First-principles data

FeTl2LiF6 (Fm-3m, cubic), neutral helium interstitial, supercell of 30 atoms by B3LYP => computed maximum gap around the Fermi energy 3.730 eV, computed highest occupied to lowest unoccupied eigenvalue gap 3.730 eV, net spin magnetisation per cell 15 μ_B, maximum site-projected spin moment 4.208 μ_B
V2CaO5 (Pmmn, orthorhombic), aluminum dopant on a vanadium site, site fraction 1/8 by HSE06 hybrid DFT (remark: doubtful) => computed maximum gap around the Fermi energy 2.414 eV
magnesium orthosilicate (Mg2SiO4) (P-3m1, trigonal), ruthenium dopant on a magnesium site (site 1 of 2), site fraction 1/8 by LAK (remark: doubtful) => computed maximum gap around the Fermi energy 2.851 eV [measured: undoped Mg2SiO4 (forsterite, Pnma): band gap = 7.8 eV]
In15CdP8As6Sb2 (P1, triclinic) by HSE06 hybrid DFT => computed maximum gap around the Fermi energy 0.257 eV, computed highest occupied to lowest unoccupied eigenvalue gap 0.000 eV
AuAsTe (Pca21), neutral Te vacancy, 24-atom cell by PBE0-1/3+SOC => computed maximum gap around the Fermi energy 0.894 eV, computed highest occupied to lowest unoccupied eigenvalue gap 0.894 eV
FrBrCl3 (P1), I substituting for Cl (site 5 of 6), 1 in 18 by HLE17 => computed maximum gap around the Fermi energy 2.375 eV, computed highest occupied to lowest unoccupied eigenvalue gap 2.375 eV
Ca2GeS4 (P2_1, monoclinic) by GGA-PBEsol => computed maximum gap around the Fermi energy 2.300 eV, computed highest occupied to lowest unoccupied eigenvalue gap 2.300 eV
2H-SnS2 (P-3m1), Re substituting for Sn, 1 in 9 by DD-RSH-CAM => computed maximum gap around the Fermi energy 1.833 eV, computed highest occupied to lowest unoccupied eigenvalue gap 1.833 eV, net spin magnetisation per cell 3 μ_B, maximum site-projected spin moment 2.533 μ_B [measured: undoped SnS2 (hexagonal, P-3m1): band gap = 2.3 eV]
germanium(IV) nitride (Ge3N4) (P31c, trigonal), vanadium dopant on a germanium site (site 2 of 2), site fraction 1/12 by B3PW91 (remark: doubtful) => computed maximum gap around the Fermi energy 2.456 eV
InBa2O3Br (P4/nmm, tetragonal) by TASK => computed maximum gap around the Fermi energy 3.365 eV, computed highest occupied to lowest unoccupied eigenvalue gap 3.365 eV
pyrite-type GeN2 by HSE06 hybrid DFT => computed maximum gap around the Fermi energy 3.870 eV, computed highest occupied to lowest unoccupied eigenvalue gap 3.870 eV
Al3NP2 (Imm2, orthorhombic), oxygen dopant on a nitrogen site, site fraction 1/9 by HSE06 hybrid DFT => computed maximum gap around the Fermi energy 1.075 eV, computed highest occupied to lowest unoccupied eigenvalue gap 0.000 eV